{"formula": "LuPoRh", "sg": "F-43m", "xc": "r²SCAN", "Fermi-level DOS projected onto Lu 5d orbitals (per eV per Lu atom)": 0.074, "Fermi-level DOS projected onto Lu 4f orbitals (per eV per Lu atom)": 0.00, "Fermi-level DOS projected onto Rh 4d orbitals (per eV per Rh atom)": 0.017, "Fermi-level DOS projected onto Po 6p orbitals (per eV per Po atom)": 0.028}
{"formula": "Al9BaPt", "sg": "P63/mmc", "xc": "r²SCAN", "Fermi-level DOS projected onto Ba 5d orbitals (per eV per Ba atom)": 0.32, "Fermi-level DOS projected onto Pt 5d orbitals (per eV per Pt atom)": 0.10, "Fermi-level DOS projected onto Al 3p orbitals (per eV per Al atom)": 0.18}
{"formula": "GaIr2Mo", "sg": "P4/mmm", "xc": "r²SCAN", "Fermi-level DOS projected onto Ir 5d orbitals (per eV per Ir atom)": 0.27, "Fermi-level DOS projected onto Mo 4d orbitals (per eV per Mo atom)": 0.64, "Fermi-level DOS projected onto Ga 4s orbitals (per eV per Ga atom)": 0.019, "Fermi-level DOS projected onto Ga 4p orbitals (per eV per Ga atom)": 0.092}
{"formula": "La3In4Al2", "sg": "C2/m", "xc": "r²SCAN", "Fermi-level DOS projected onto La 5d orbitals (per eV per La atom)": 0.78, "Fermi-level DOS projected onto La 4f orbitals (per eV per La atom)": 0.074, "Fermi-level DOS projected onto In 5s orbitals (per eV per In atom)": 0.030, "Fermi-level DOS projected onto In 5p orbitals (per eV per In atom)": 0.22, "Fermi-level DOS projected onto Al 3p orbitals (per eV per Al atom)": 0.21}